| Crystal | Case | Theory | Remark | Final-state contribution to the Si 2p core-level shift relative to the same atom without the defect [eV] |
|---|---|---|---|---|
| SiO$_2$/Si$_3$N$_4$ stack | Si atom (bonded to 4 N at 1.70 to 1.75 Å; 2.8 Å from the defect's centre; 6.2 Å into the amorphous Si3N4 from the other interface) at interstitial Si (charge +2; 6.8 Å into the amorphous Si3N4 from the interface) in a stack | PBEsol ΔSCF on HSE06 geometries | atoms' shifts narrowly missed their lab check; one small model of the interface; includes a wider rearrangement of the stack; a bond of the stack has broken; the frozen core made Si's shifts 12% too large in test molecules | 0.02 |